DFT-HSE06 run on Rb2MnCu2Te4 in C2/m, (110) surface, 7.6 Å film finished: largest spin moment on one atom = 4.143 μB